Computed values

CdGe2O5 [No. 15] / r²SCAN / static dielectric constant 12.1
In3GaS4 [No. 6] / PBEsol / static dielectric constant 17.6
ilmenite-type sodium niobium oxide [No. 148] / PBEsol / static dielectric constant 14.5 [measured: NaNbO3 (perovskite, Pbcm): static permittivity = 350]
CsNaY2Se4 [P-6m2] / PBEsol / static dielectric constant 13.6
Cs6Au4BrCl [No. 139] / PBEsol / static dielectric constant 9.1
Mg2CdZn2Se5 [No. 160] / r²SCAN / static dielectric constant 8.5
SrNiTeO6 [No. 149], +3.6% biaxial strain in the (0001) plane / r²SCAN / static dielectric constant 10.9
BaCaGa4O8 [No. 44] / PBEsol / static dielectric constant 12.6
KAuH3 [No. 139] / PBEsol (remark: doubtful) / static dielectric constant 13.4
Mg2SnSiAs4 [No. 82] / r²SCAN / static dielectric constant 11.6
ZnHfN2 [I-42d], +2.4% biaxial strain in the (001) plane / r²SCAN / static dielectric constant 11.7
BaPbF6 [R-3m] / r²SCAN / static dielectric constant 9.7
Ti2Ge5C7 [No. 160], +2.4% biaxial strain in the (0001) plane / PBEsol / static dielectric constant 16.6
Sr4SiGeO8 [F222] / r²SCAN / static dielectric constant 8.4
Na2ZnSiS4 [No. 82] / r²SCAN / static dielectric constant 8.4
BaHN [No. 63] / PBEsol / static dielectric constant 18.7
CaCdAsH [P63mc], on the lattice of CaCdPH / PBEsol+D3(BJ)-ATM / static dielectric constant 14.1
KBrCl2 [R-3m] / PBEsol / static dielectric constant 13.9
K2SnSeTe [P21/m] / r²SCAN / static dielectric constant 12.8
Cd3BeS3Te [No. 160] / PBEsol (remark: doubtful) / static dielectric constant 10.5
shirokshinite (KNaMg2Si4O10F2), -4.5% uniaxial strain along [100] / PBEsol / static dielectric constant 6.7
Rb2NaInF6 [No. 87] / PBEsol / static dielectric constant 9.1
FrRbK2OBr2 [No. 107], on the lattice of FrRbK2OI2 / r2SCAN+D3(BJ)-ATM / static dielectric constant 8.9
Ca3SbBr3 [Pm-3m] / PBEsol / static dielectric constant 12.3